r²SCAN+rVV10 predicts that the band of the torsion of OH bonded to Si (mixed with the bend of OH bonded to Hf; one mode per cell) at the reacting site after the step O-Hf(C5H5)(OH)2* + H2O → O-Hf(OH)3* + CpH (earlier: HfCp(NMe2)3 binds at O-H and loses NMe2 as HNMe2, then H2O replaces the grafted group's NMe2 with OH, releasing HNMe2 (twice)) on hydroxylated α-cristobalite SiO$_{2}$(101) (single silanols, 4.9 OH/nm²) (1.6 nm² supercell) (remark: such values missed their lab check in r2SCAN+rVV10; the product may have lower forms) has a ν̃_harm of 923 cm⁻¹ and a harmonic frequency with H replaced by D of 676 cm⁻¹.

r²SCAN+rVV10 gives the band of the Hf-O stretch of OH bonded to two Hf (mixed with the bend of OH bonded to two Hf; the higher in wavenumber of 2 such; one mode per cell) at the reacting site after the step O-H* + HfBr4 → O-HfBr3* + HBr on hydroxylated monoclinic HfO2(-111), with 2.3 terminal OH and 2.3 bridging OH per nm² (1.3 nm² cell) (remark: such values missed their lab check in r2SCAN+rVV10; the product may have lower forms; less sure, as it couples to atoms that were held) a ν̃_harm of 607 cm⁻¹.

r²SCAN+rVV10 gives the band of the Ir-C stretch of CH3 bonded to Ir (one mode per cell) at the reacting site after the step Pt(MeCp)Me3 → Pt(MeCp)Me2* + Me* on bare Ir(111) (1.0 nm² cell) (remark: such values missed their lab check in r2SCAN+rVV10; other bonds also changed, which the equation doesn't show; the product may have lower forms) a ν̃_harm of 514 cm⁻¹ and a harmonic frequency with H replaced by D of 475 cm⁻¹.

rev-vdW-DF2 predicts that the band of the bend of OH bonded to In and Zn (the higher in wavenumber of 2 such; one mode per cell) at the reacting site before the step O-H* + O-SiH2(NHtBu)* → (O)2SiH2* + tBuNH2 (earlier: SiH2(NHtBu)2 binds at O-H and loses NHtBu as tBuNH2) on amorphous InGaZnO4 with 6.9 OH per nm² (1.2 nm² cell) (remark: such values missed their lab check in r2SCAN+rVV10; one small patch, and a learned potential made the glass) has a ν̃_harm of 878 cm⁻¹.

r²SCAN+rVV10 gives the band of the C-H stretch of CH bonded to two C and Mo (one mode per cell) at the reacting site before the step C5H5* → C5H4* + H* (earlier: Cp is adsorbed alone) on uncovered (110) face of molybdenum (1.1 nm² supercell) (remark: such values missed their lab check in r2SCAN+rVV10) a ν̃_harm of 3199 cm⁻¹, an anharmonic vibrational frequency in the Morse approximation of 3070 cm⁻¹ and a harmonic frequency with H replaced by D of 2367 cm⁻¹.

rev-vdW-DF2 predicts that the band of the in-plane vibration of H bonded to three Ru (the lower in wavenumber of 2 such; one mode per cell) at the reacting site after the step OMe* → H2C=O* + H* (earlier: OMe is adsorbed alone) on uncovered (0001) face of ruthenium (1.0 nm² supercell) (remark: such values missed their lab check in r2SCAN+rVV10; the product may have lower forms) has a ν̃_harm of 744 cm⁻¹.

RPBE at r²SCAN's lattice gives a hydrogen interstitial (H$_{\mathrm{i}}$) in cubic zinc telluride (charge -1, C2v symmetry, local vibrational mode: the 2nd highest of 4) a vibrational wavenumber in the harmonic approximation using a cell with 64 sites and a single k point of 1003 cm⁻¹.

PBEsol at r²SCAN's lattice predicts that Ge on Si's site next to Mg on Si's site in beta-Si3N4 (P63/m) (charge -1, Cs symmetry, local vibrational mode: the 2nd highest of 2, mostly of atoms other than the defect's Mg) has a ν$_{harm}$ of 1178 cm⁻¹.

DFT-r2SCAN gives a carbon–lanthanum defect pair (C$_{\mathrm{Al}}$–La$_{\mathrm{Al}}$) in corundum (aluminum(III) oxide) (charge +1, C1 symmetry, local vibrational mode: the 2nd highest of 3) (remark: its lab check passed, but had no case like this) a ν$_{harm}$ of 1400 cm⁻¹ and a harmonic LVM frequency (defect carbon as ¹³C instead of ¹²C) of 1359 cm⁻¹.

DFT-PBEsol gives the band of the in-plane vibration of H bonded to three Rh (the higher in wavenumber of 2 such; one mode per cell) at the reacting site before the step NMe2* + H* → HNMe2 (earlier: HNMe2 dissociates at a bond to H) on uncovered (111) face of rhodium (1.0 nm² supercell) (remark: such values missed their lab check in r2SCAN+rVV10) a ν̃_harm of 871 cm⁻¹.

PBEsol at r²SCAN's lattice predicts that phosphorus substituting for oxygen (P$_{\mathrm{O}}$) in B4 zinc monoxide (charge 0, Cs symmetry, local vibrational mode: the 2nd highest of 3, in a phonon gap) (remark: its lab check passed, but had no case like this; may depend on the cell's size and k-points) has a ν$_{harm}$ of 338 cm⁻¹.

DFT-r2SCAN predicts that P on Ge's site next to Si on Ge's site in diamond-cubic Ge (Fd-3m) (at the measured lattice, charge +1, C3v symmetry, local vibrational mode: the highest of 3, shared by the defect's Si and P) has a ν$_{harm}$ of 394 cm⁻¹, a vibrational wavenumber in the harmonic approximation using a cell with 64 sites and a single k point of 389 cm⁻¹ and a harmonic wavenumber for ²⁸Si → ³⁰Si isotopic substitution at the Si atom of the defect of 387 cm⁻¹.